MEAM (force field) predicts that Ti (space group Fm-3m) has a bulk modulus B_0 of 109 GPa. Experimentally, Ti (phase not stated) has a bulk modulus of 109.4 GPa (100 K, isothermal).
DFT (PBEsol) gives HfZrSi2O8 (space group I-4m2) an a-axis lattice constant of 6.584 Å, a lattice constant c of 5.962 Å, a theoretical density of 5.832 g/cm^3, an average nearest-neighbor distance of 1.709 Å, a d_min(Hf–first shell) of 2.111 Å and a longest Hf–X distance (X = first-shell neighbor) of 2.247 Å.
SevenNet-l3i5 (machine-learned potential) predicts that HfTiTa2N4 (space group P2/m) has a volume per atom of 11 A^3/atom.
HSE06 hybrid DFT predicts that GeSi9 (space group R3m) has a calculated minimum direct energy gap of 2.020 eV.
DFT (PBEsol) predicts that w-BN (space group P63mc) (+1% uniaxial deformation along [1-100]) has a calculated E_g of 5.1 eV. Measurements on unstrained BN (phase not stated) find a band gap of 6.4 eV (300 K, indirect).
HSE06 hybrid DFT predicts that Cd3Hg3Zn2Se8 (space group Cmm2) (biaxially strained by +0.8% in the (001) plane) has a calculated minimum direct energy gap of 1.046 eV.
HSE06@PBE predicts that NaLiAl2Se4 (space group C2221) has a calculated minimum direct energy gap of 3.545 eV.
DFT (PBEsol) gives SnSi3Se8 (space group P-4) (remark: doubtful) a directionally averaged hole effective mass (harmonic mean) of 0.478 mₑ.
rigid-ion Morse (force field) gives Zn2SnSiO6 (space group P21/c) (remark: without LO-TO splitting) a highest optical phonon frequency at Γ of 860 cm^-1.
HSE06 hybrid DFT predicts that Cr2SbTe (space group P-6m2) has a net spin moment of 1.8 Bohr magnetons per atom.
PBEsol+SOC predicts that zinc-blende GaBi has a calculated E_g of 0.0 eV.
DFT (PBEsol) predicts that Ta2NbSi6 (space group C222) (biaxially strained by +2% in the (001) plane) has a total energy per atom referenced to zero strain of 14.54 meV/atom and an average of the two in-plane principal stresses (tension taken as positive) of 7.903 GPa.
DFT (PBEsol) gives Ti3Nb2Al11 (space group P4mm) a volume per atom of 16 A^3/atom.
PBE0@PBE gives trigonal GeSb4Te7 (biaxially strained by +1% in the (0001) plane) (remark: doubtful: the step to a band edge, which was taken from another method's bands, may not hold here) a calculated E_g of 0.7 eV. In experiments on GeSb4Te7 (amorphous), the optical gap is 0.5 eV (film, optical transmission).
r2SCAN meta-GGA gives MgHgTe2 (space group Fd-3m) (remark: doubtful) a total energy with respect to the P4/mmm-ordered phase of 52.34 meV/atom.
AM05 predicts that SnSi3 (space group R3m) (remark: without LO-TO splitting) has a highest optical phonon frequency at Γ of 471 cm^-1.